Computed values

Within PBEsol on HSE06 bands + SOC, tetragonal PbTiO3 is found to have a hole mobility at 300 K (mean over directions) of 61.37 cm²/(V s), a hole mobility at 300 K (in the basal plane) of 76.58 cm²/(V s), a hole mobility at 300 K (along c) of 30.94 cm²/(V s), a hole mobility at 300 K (in the strained plane, on average) of 53.76 cm²/(V s) and a hole mobility at 300 K (normal to the strained plane) of 76.58 cm²/(V s). Within PBEsol on HSE06 bands + SOC, hexagonal MoTe2 (+1% biaxial strain in the (0001) plane) is found to have a hole mobility at 300 K (mean over directions) of 94.76 cm²/(V s), a hole mobility at 300 K (in the strained plane, on average) of 114.0 cm²/(V s) and a hole mobility at 300 K (normal to the strained plane) of 56.37 cm²/(V s). ordered Ga0.75Al0.25N (P-43m, #215) (-0.8% uniaxial strain along [001]) was studied in PBEsol on HSE06 bands + SOC (remark: doubtful), where its hole mobility at 300 K (mean over directions) equals 59.15 cm²/(V s), its hole mobility at 300 K (along the stress) equals 62.04 cm²/(V s) and its hole mobility at 300 K (across the stress, on average) equals 57.70 cm²/(V s).